Computed values

When P6222 NbGe2(10-10) on P21/c La2SiO5(100) is calculated with r²SCAN+rVV10 (remark: this method failed a lab check: work of separation), the work of interfacial separation is 1.23 J/m2.
We ran r²SCAN+rVV10 with HSE06 band edges on the interface between TiN(001) and LiAlO₂(100) and found that its n-type Schottky barrier height is 1.76 eV.
We ran r²SCAN with HSE06 band edges on crystalline Mo in contact with ZrO₂, interfacial oxygen 7 nm⁻² (remark: a learned potential made the glass; doubtful) and found that its p-type Schottky barrier height is 3.519 eV.
We ran r²SCAN on a LaPt₂/GaAs(100) stack and found that its specific interface energy γi is 0.04 J/m2.
When a tetragonal TiAlN₂(001) [rock salt (100)]/monoclinic Ag₂SiS₃(001) junction is calculated with r²SCAN+rVV10, the shortest nearest-neighbor distance across the interface is 2.61 angstrom and the interface dipole potential step ΔV is -2.29 eV.
When an orthorhombic Pd₃Te₂(110)/cubic CoAl(111) junction is calculated with r²SCAN+rVV10, the work of interfacial separation is 3.34 J/m2, the shortest nearest-neighbor distance across the interface is 2.39 angstrom and the contact potential difference (CPD) is 0.48 eV.
We ran r²SCAN on W solute in hcp Co at 400 K and found that its ΔG_seg (bulk → GB) is -0.083 eV, its minimum segregation energy is -0.182 eV and its misfit volume ΔV is 4.614 Å3.
We ran r²SCAN with hybrid band edges on the Hf₀.₈Sm₀.₂O₁.₉/GaN interface (remark: a learned potential made the glass; 4f levels left out) and found that its valence band offset (VBO, barrier for holes) is 1.257 eV.
When a cubic ZrRh₃(100)/tetragonal Cu₂ZnGeSe₄(001) junction is calculated with r²SCAN+rVV10 (remark: this method failed a lab check: work of separation), the work of interfacial separation is 2.40 J/m2.
We ran r²SCAN+rVV10 on a tetragonal NiSi₃P₄(102)/monoclinic ZrS₃(001) junction and found that its work of interfacial separation is 0.17 J/m2, its shortest nearest-neighbor distance across the interface is 2.29 angstrom and its interface dipole potential step ΔV is 0.08 eV.
We ran r²SCAN+rVV10 with HSE06 band edges on tetragonal Ga₂AsP(112) [zincblende (110)] grown on tetragonal ZnSnP₂(110), coincidence cell 3 (remark: not checked against measurements) and found that its valence band offset ΔEv (positive if lower in the substrate) is 0.17 eV and its conduction band offset ΔEc (positive if lower in the substrate) is 0.22 eV.
We ran r²SCAN with HSE06 band edges on an YIr/Ga₂AsSb(110) stack (remark: this method failed its lab check) and found that its n-type Schottky barrier height is 0.14 eV and its p-type Schottky barrier height is 0.27 eV.
When single-layer Bi₂Se₃ on a Cr(110) electrode is calculated with r²SCAN+rVV10 (remark: the sheet didn't stay whole), the unrelaxed work of separation W_sep is 4.831 J/m2, the monolayer–substrate separation is 1.882 angstrom, the work function Φ of the contact is 4.943 eV and the E_vac(with sheet) − E_vac(without sheet) is 0.029 eV.
We ran r²SCAN+rVV10 with HSE06 band edges on the interface between CuPd(110) and Ta₂O₅(100) and found that its n-type Schottky barrier height is 0.90 eV.
When Mg3In on amorphous Al2O3 is calculated with r²SCAN (remark: a learned potential made the glass), the vacuum work function of the electrode cleaved from the insulator is 3.513 eV.
We ran r²SCAN+rVV10 with HSE06 band edges on SnSe(100) [Pnma] grown on orthorhombic CuSbS₂(001) and found that its valence band offset ΔEv (positive if lower in the substrate) is 0.74 eV and its conduction band offset ΔEc (positive if lower in the substrate) is 0.08 eV.